{"formula": "a-Ga-Zn-O (cation ratio Ga:Zn = 2:1)", "case": "Zn atom (neighbours O at 1.95, 1.99 and 2.01 Å; H at 1.76 Å; nearest metal Ga at 3.00 Å; 1.76 Å from the defect) at an O vacancy holding one H (charge 0; as H on metal; the missing O was bonded to 2 Ga and 1 Zn; nearest metals Ga at 1.8 Å, Zn at 2.0 Å, Ga at 2.4 Å, Ga at 2.6 Å and Zn at 3.2 Å)", "xc": "r²SCAN", "remark": "not checked against measurements; a learned potential made the glass; it may ionize in a larger cell; the isotropic part lacks core polarization; this form is never the stable one in HSE06", "isotropic ⁶⁷Zn hyperfine coupling [MHz]": 66.2, "principal ⁶⁷Zn hyperfine value (smallest in size) [MHz]": 61.7, "principal ⁶⁷Zn hyperfine value (middle in size) [MHz]": 63.0, "principal ⁶⁷Zn hyperfine value (largest in size) [MHz]": 73.8}
{"formula": "a-Ga-Zn-O (cation ratio Ga:Zn = 1:5)", "case": "Zn atom (neighbours O at 1.92, 1.94, 1.98 and 2.21 Å; nearest metal Zn at 2.82 Å; 5.4 Å from the defect) at an O vacancy holding one H (charge 0; as H on metal; the missing O was bonded to 4 Zn; nearest metals Zn at 1.9 Å, Zn at 2.0 Å, Zn at 2.1 Å, Zn at 2.4 Å and Zn at 3.6 Å)", "xc": "r²SCAN", "remark": "not checked against measurements; a learned potential made the glass; the isotropic part lacks core polarization; this form is never the stable one in HSE06", "isotropic ⁶⁷Zn hyperfine coupling [MHz]": 12.6, "principal ⁶⁷Zn hyperfine value (smallest in size) [MHz]": 11.9, "principal ⁶⁷Zn hyperfine value (middle in size) [MHz]": 12.1, "principal ⁶⁷Zn hyperfine value (largest in size) [MHz]": 13.9}
{"formula": "amorphous InGaZnO4", "case": "Zn atom (neighbours O at 1.89, 1.89 and 2.12 Å; H at 1.65 Å; nearest metal Ga at 2.89 Å; 1.65 Å from the defect) at an O vacancy holding one H (charge 0; as H on metal; the missing O was bonded to 2 Ga and 1 Zn; nearest metals Ga at 1.7 Å, Ga at 1.8 Å, Zn at 2.0 Å, Zn at 3.8 Å and In at 3.8 Å)", "xc": "LAK on r2SCAN geometries", "remark": "not checked against measurements; a learned potential made the glass; it may ionize in a larger cell; the isotropic part lacks core polarization; this form is never the stable one in HSE06", "isotropic ⁶⁷Zn hyperfine coupling [MHz]": 35.5, "principal ⁶⁷Zn hyperfine value (smallest in size) [MHz]": 30.4, "principal ⁶⁷Zn hyperfine value (middle in size) [MHz]": 32.4, "principal ⁶⁷Zn hyperfine value (largest in size) [MHz]": 43.7}
{"formula": "amorphous 4:1:1 indium-gallium-zinc oxide", "case": "Zn atom (neighbours O at 1.88, 1.90 and 2.05 Å; nearest metal In at 2.90 Å; 1.92 Å from the defect) at an O vacancy with one H 3.5 Å away (charge 0; as H on metal; the missing O was bonded to 2 In, 1 Ga and 1 Zn; the metals nearest to the vacant site are Zn at 1.9 Å, In at 1.9 Å, Zn at 2.7 Å, In at 2.7 Å and In at 3.5 Å)", "xc": "HSE06 on r2SCAN geometries", "remark": "not checked against measurements; a learned potential made the glass; it may ionize in a larger cell; the isotropic part lacks core polarization; this form is never the stable one in HSE06", "isotropic ⁶⁷Zn hyperfine coupling [MHz]": 213, "principal ⁶⁷Zn hyperfine value (smallest in size) [MHz]": 202, "principal ⁶⁷Zn hyperfine value (middle in size) [MHz]": 205, "principal ⁶⁷Zn hyperfine value (largest in size) [MHz]": 232}